{"compound": "In4AsPBi2", "space_group": "I-4, No. 82", "system": "(001)-plane biaxial strain: +0.75%", "method": "r2SCAN meta-GGA", "out-of-plane strain normal to (001) [%]": -0.849}
{"compound": "Zn2HgMgSe4", "space_group": "P-4m2, No. 115", "system": "(001)-plane biaxial strain: -4.5%", "method": "HSE06 hybrid DFT", "out-of-plane strain normal to (001) [%]": 5.436}
{"compound": "AlBAs2", "space_group": "P-4m2, No. 115", "system": "(001)-plane biaxial strain: +1.5%", "method": "HSE06 hybrid DFT", "out-of-plane strain normal to (001) [%]": -0.976}
{"compound": "AlB2P2As", "space_group": "I-4m2, No. 119", "system": "(001)-plane biaxial strain: -1%", "method": "r2SCAN meta-GGA", "out-of-plane strain normal to (001) [%]": 0.545}
{"compound": "Cd2MgBeTe4", "space_group": "P-42m, No. 111", "system": "(001)-plane biaxial strain: -1.6%", "method": "r2SCAN meta-GGA", "out-of-plane strain normal to (001) [%]": 1.968}
{"compound": "Mg2SeTe", "space_group": "I-42d", "system": "-2.4% biaxial strain in the (001) plane", "method": "r2SCAN meta-GGA", "out-of-plane strain normal to (001) [%]": 3.103}
{"compound": "AlB4N5", "space_group": "I-4", "system": "+4.5% biaxial strain in the (001) plane", "method": "r2SCAN meta-GGA", "out-of-plane strain normal to (001) [%]": -2.847}
{"compound": "ZnBeS2", "space_group": "P-4m2, No. 115", "system": "(001)-plane biaxial strain: +1.5%", "method": "r2SCAN meta-GGA", "out-of-plane strain normal to (001) [%]": -1.433}
{"compound": "SnPbSe2", "space_group": "P4/mmm, No. 123", "system": "(001)-plane biaxial strain: +1.6%", "method": "r2SCAN meta-GGA", "out-of-plane strain normal to (001) [%]": -0.331}
{"compound": "Ga3P2As", "space_group": "I-4m2, No. 119", "system": "(001)-plane biaxial strain: -3%", "method": "r2SCAN meta-GGA", "out-of-plane strain normal to (001) [%]": 2.545}
{"compound": "PdRuTi4", "space_group": "P4/mmm, No. 123", "system": "(001)-plane biaxial strain: -2%", "method": "r2SCAN meta-GGA", "out-of-plane strain normal to (001) [%]": 2.361}
{"compound": "RuCo2Si2", "space_group": "I4/mmm, No. 139", "system": "(001)-plane biaxial strain: +2%", "method": "r2SCAN meta-GGA", "out-of-plane strain normal to (001) [%]": -2.233}